## underdense amorphous InGaZnO4 of density 5.24 g/cm³, pristine
LAK on r2SCAN geometries results
remark: such values missed their lab check, which had only other elements; a learned potential made the glass
mean absolute C_Q(¹¹⁵In), avg. of 8 quenched samples: 215 MHz
average magnitude of the ¹¹⁵In quadrupole coupling constant C_Q, lowest of 8 melt-quenched structures: 204 MHz
¹¹⁵In NMR quadrupolar coupling C_Q (mean absolute value, maximum over 8 melt-quench models): 223 MHz
scatter (1σ) of the mean size of the quadrupole coupling C_Q of ¹¹⁵In (over 8 quenched samples): 7 MHz